Q: What does DFT-r2SCAN give for Mo3Ir2Ni (Amm2)?
A: The density of states within about 0.4 eV of the Fermi energy is 0.802 states/eV per atom.

Q: What does DFT-r2SCAN give for ZrTiSn2S8 (P2/m) (remark: doubtful: the average over energy may be far from the value at the Fermi level itself, and can even change the other way)?
A: The density of states within about 0.4 eV of the Fermi energy is 0.119 states/eV per atom.

Task: estimate the DFT-r2SCAN result for YSc5Ni2Zn4 (C2/m).
Answer: density of states within about 0.4 eV of the Fermi energy 0.648 states/eV per atom, Hill shear modulus 43.17 GPa, aggregate Young's modulus Y (VRH) 111.2 GPa, alloy formation enthalpy from the Cmmm parent compounds Sc3NiZn2 and Y3NiZn2 10.40 meV per atom, Hill-averaged Poisson ratio 0.288 and longitudinal wave velocity of the polycrystalline aggregate 5.224 km s⁻¹

Task: estimate the rMS-RPBEl result for Sr2MgPt4Ga3 (P-4m2, tetragonal).
Answer: density of states within about 0.4 eV of the Fermi energy 0.442 states/eV per atom

Task: estimate the WC result for Ag substituting for Ni in Ta2NiAl3 (R-3m) (1 in 4).
Answer: density of states within about 0.4 eV of the Fermi energy 0.492 states/eV per atom

Task: estimate the DFT-PBEsol result for Ru-site Mo in orthorhombic RuB2 (1 of 8 replaced) (remark: doubtful: the average over energy may be far from the value at the Fermi level itself, and can even change the other way).
Answer: density of states within about 0.4 eV of the Fermi energy 0.202 states/eV per atom

Q: What does optB88-vdW give for LiIrPb2O6 (R3, rhombohedral)?
A: The density of states within about 0.4 eV of the Fermi energy is 0.377 states/eV per atom.

Q: What does HSE12s give for Hf-site Ti in HfTaN2 (P-3m1, trigonal) (1 of 9 replaced)?
A: The density of states within about 0.4 eV of the Fermi energy is 0.360 states/eV per atom.

Task: estimate the AM05 result for the neutral Y self-interstitial in YGa3 (Pm-3m, cubic) (32-atom supercell).
Answer: density of states within about 0.4 eV of the Fermi energy 0.417 states/eV per atom

Q: What does DFT-r2SCAN give for NpOSe (P4/nmm, tetragonal) (remark: doubtful)?
A: The density of states within about 0.4 eV of the Fermi energy is 0.811 states/eV per atom and the spin polarization ratio near the Fermi energy is 94.73 %.

Q: What does DFT-PBEsol give for Se-site C in AgInSe2 (R-3m, rhombohedral) (doped with 7.14% carbon)?
A: The density of states within about 0.4 eV of the Fermi energy is 0.423 states/eV per atom.

Task: estimate the r2SCAN+SOC result for WMoCu2Al8 (P312, trigonal).
Answer: density of states within about 0.4 eV of the Fermi energy 0.537 states/eV per atom

Q: What does DFT-r2SCAN give for Ti-site Ge in cubic Laves phase TiCo2 (doped with 25% germanium)?
A: The density of states within about 0.4 eV of the Fermi energy is 1.320 states/eV per atom.

Q: What does DFT-PBEsol give for a neutral Y-on-Au antisite in YAuAgAl (F-43m, cubic) (32-atom supercell)?
A: The density of states within about 0.4 eV of the Fermi energy is 0.405 states/eV per atom.

Q: What does DFT-HSE06 give for Se-site S (4-fold site) in Mo6BiSe8 (R-3, rhombohedral) (1 of 16 replaced) (remark: doubtful: the cells may differ in a second way, such as a distortion that only some of them made, so their differences needn't come from the stated change)?
A: The density of states within about 0.4 eV of the Fermi energy is 0.302 states/eV per atom.

Q: What does HISS give for Al27CuNi17 (R3m)?
A: The density of states within about 0.4 eV of the Fermi energy is 0.195 states/eV per atom.

Q: What does vdW-DF-cx give for LaYAuZn (P4mm, tetragonal)?
A: The density of states within about 0.4 eV of the Fermi energy is 0.892 states/eV per atom.

Task: estimate the DFT-HSE06 result for a neutral missing Ba atom in Ba3Pd4Au4 (I-42m, tetragonal) (33-atom supercell).
Answer: density of states within about 0.4 eV of the Fermi energy 0.265 states/eV per atom

Task: estimate the DFT-r2SCAN result for a neutral Mg-on-Zn antisite in MgLaPd2Zn (I-4m2, tetragonal) (25-atom supercell).
Answer: density of states within about 0.4 eV of the Fermi energy 0.472 states/eV per atom

Task: estimate the DFT-PBEsol result for Zn-site Cu in La2Rh3Zn (R-3m, rhombohedral) (1 of 4 replaced).
Answer: density of states within about 0.4 eV of the Fermi energy 0.522 states/eV per atom

Q: What does DFT-r2SCAN give for La4PtNi3 (Pmm2, orthorhombic)?
A: The density of states within about 0.4 eV of the Fermi energy is 0.775 states/eV per atom, the Hill shear modulus is 15.32 GPa, the aggregate Young's modulus Y (VRH) is 42.55 GPa, the Hill-averaged Poisson ratio is 0.389, the longitudinal wave velocity of the polycrystalline aggregate is 3.199 km s⁻¹ and the isotropic aggregate V_S is 1.366 km s⁻¹.

Q: What does DFT-r2SCAN give for AgPtCu10 (I4/mmm, tetragonal)?
A: The density of states within about 0.4 eV of the Fermi energy is 0.269 states/eV per atom, the Hill shear modulus is 43.70 GPa, the aggregate Young's modulus Y (VRH) is 120.4 GPa, the alloy formation enthalpy from the P4/mmm parent compounds AgCu5 and PtCu5 is -1.063 meV per atom, the Hill-averaged Poisson ratio is 0.377 and the longitudinal wave velocity of the polycrystalline aggregate is 4.578 km s⁻¹.

Task: estimate the DFT-r2SCAN result for Si-site Na in AlB2-type YSi2 (doped with 6.25% sodium) (remark: doubtful).
Answer: density of states within about 0.4 eV of the Fermi energy 0.459 states/eV per atom

Task: estimate the rev-vdW-DF2 result for Y-site Ta in Y2C2Se (P-1, triclinic) (1 of 12 replaced).
Answer: density of states within about 0.4 eV of the Fermi energy 0.296 states/eV per atom